Calculated properties

We ran PET-OMat-S (machine-learned potential) on RhRu₆Pt in P6̄m2, #187 (at the lattice parameters of RhCo₆Pt) and found that its incompressibility is 631 GPa.
When Ta4CoCu3Al4 in Amm2 is calculated with MACE-MPA-0 (machine-learned potential), the incompressibility is 186 GPa.
When TiNi3 in P21/m is calculated with MEAM (force field), the incompressibility is 147 GPa.
We ran r2SCAN on Ti₃IrN in Pm3̄m, #221 and found that its incompressibility is 226 GPa.